Simulation summary

Task: estimate the r2SCAN result for tetragonal Co₂GeS₄ in I-42m, No. 121.
Answer: G 28 GPa and E 71 GPa